DFT results

VWO4 (space group P21212)
functional: r²SCAN
formation energy: -2.38 eV per atom

LaAgOSe (space group P4/nmm)
functional: DD-r2SCANH with spin-orbit coupling
theoretical band gap: 2.44 eV

BaLaDyMgS5 (space group Cmc21)
functional: GGA-PBE
volume: 24.6 Å³ per atom

CsAgF6 (space group R-3)
functional: r2SCAN+rVV10
volume: 16.6 Å³ per atom

KCrS2 (space group Fd-3m)
functional: GGA-PBE
formation energy: -0.86 eV per atom

Ti3Ru3Ge2Si (space group P-62m)
functional: r²SCAN
energy above competing phases: 30 meV/atom
states at Fermi level: 0.63 per eV per atom

Rb2AgFeCl6 (space group P-3m1)
functional: r2SCAN+U+rVV10
formation energy: -1.48 eV per atom

NaBiF6 (space group R-3)
functional: r²SCAN
formation energy: -2.34 eV per atom

Fe3VO6 (space group Cm)
functional: r2SCAN+U+rVV10
density: 4.76 g/cm³
energy above competing phases: 60 meV/atom

MnScO3 (space group P-1)
functional: r2SCAN+U+rVV10
net magnetic moment: 0.00 μB per atom

La3CBr5 (space group C2/c)
functional: r2SCAN+rVV10
net magnetic moment: 0.00 μB per atom

RbFe2SbO5 (space group P2/c)
functional: r2SCAN+U
largest atomic moment: 3.64 μB
magnetisation: 0.00 T
lead of parallel spins over the best other order: -302 meV per magnetic atom